{"compound": "gaseous TaCl5(AsH3)⁻", "system": "doublet, anion of: (arsine)pentachlorotantalum", "method": "ωB97X-D3(BJ)", "∠(Cl–Ta–Cl)_max [degrees]": 175}
{"compound": "gaseous Ta(CH2Ph)Cl4⁻", "system": "doublet, anion of: (benzyl)tetrachlorotantalum", "method": "ωB97X-D3(BJ)", "∠(Cl–Ta–Cl)_max [degrees]": 175}